Calculated properties

At the rev-vdW-DF2//r2SCAN+rVV10 level, the etch step (*CH2)Si(CH3)3 + HF(g) + NH3(g) → *CH3 + NH3(g) + SiF(CH3)3(g) (HF breaking the last Si-C back bond, with NH3 as the proton's relay) on single-silanol-terminated (101) surface of α-cristobalite SiO₂ with a hydroxyl density of 4.9 nm⁻² (in-plane cell area of 1.63 nm²) (remark: r2SCAN+rVV10 missed its lab check on barriers; a barrierless path may exist; the saddle covers only part of the step) shows a ΔE‡ relative to the adsorbed reactants of 1.95 eV, an E(TS) − E(separated reactants) of 0.36 eV and a reverse barrier height measured from the adsorbed product state of 2.50 eV.

At the rev-vdW-DF2//r2SCAN+rVV10 level, the etch step (*Ge)3Ge• + BCl3(g) → (*Ge)3GeCl + BCl2(g) (the dangling bond taking Cl from BCl3) on Ge(111), with one H on each top Ge atom (1.25 nm² cell) (remark: r2SCAN+rVV10 missed its lab check on barriers; a lower path may exist; a state is metallic, and so sensitive to the k-mesh; no saddle was found; semilocal DFT tends to lower or remove radicals' barriers) shows a ΔE‡ relative to the adsorbed reactants of 2.15 eV and a maximum energy increase from any state to any later state along the reaction path, counting desorption of 2.15 eV.

At the RPBE//r2SCAN+rVV10 level, the reaction N-H* + Cu(hfac)(vtms) → N-Cu(vtms)* + Hhfac (first ligand exchange; vtms = vinyltrimethylsilane) on β-Si3N4(0001) with 6.0 NH2 and 6.0 NH per nm² (1.50 nm² cell) (remark: r2SCAN+rVV10 missed its lab check on barriers; the saddle may be that of another motion) shows a barrier height ΔE‡ referenced to the adsorbed reactant state of 1.78 eV, a ΔE‡ relative to separated reactants of 2.34 eV, an E_a,rev (from adsorbed products) of 0.32 eV and an overall barrier height including desorption, max(E_j − E_i) over all states i and later states j of 2.34 eV.

At the r2SCAN+rVV10 level, the etch step (*Si)SiF3 + F(g) → *Si• + SiF4(g) (F• breaking the last Si-Si back bond) on Si(111), with one H on each top Si atom (1.15 nm² cell) (remark: this method missed its lab check on barriers; no saddle was found; semilocal DFT tends to lower or remove radicals' barriers) shows a reaction barrier with respect to the path's starting point of 0.00 eV.